At the PBEsol level, the band of the umbrella of CH3 bonded to Si (3 modes per cell) at the reacting site before the step O-SiMe3* + SiCl4 → O-SiCl3* + SiMe3Cl (earlier: SiMe3(NMe2) binds at O-H and loses NMe2 as HNMe2) on α-cristobalite SiO2(101) surface with 4.9 single silanol groups per nm² (1.6 nm² supercell) (remark: not checked against measurements; rough, from few k-points) shows an absolute IR intensity A per cell (E ∥ surface, both directions summed) of 99 km/mol.